Calculated properties

According to PBE+U, CaYCr2O6 (space group Pmn21) has a net moment of 0.50 μB/atom.

At the DFT (PBE) level, Ni$_{2}$Pt (space group No. 71) (on the lattice of Ru2Pt) shows a net moment of 0.62 μB/atom.

According to DFT-LDA, HfV$_{3}$O$_{8}$ (space group No. 6) has a net moment of 0.25 μB/atom.

According to r²SCAN+rVV10, ilmenite-type MnNiO$_{3}$ has a net moment of 0.20 μB/atom. In experiments on it, the saturation moment per atom is 0.14 μB (ilmenite, approximate, per formula unit).